## Bi2O3 (P-421c)
DFT-PBEsol results
shear modulus: 29 GPa
Young's modulus: 65 GPa
lab value: Bi2O3 (β (tetragonal)): Young's modulus 90 GPa (490 nm film on fused quartz, (021) oriented, nanoindentation)

## LaAg4Cd7 (I41/a)
DFT-PBEsol results
shear modulus: 18 GPa
Young's modulus: 49 GPa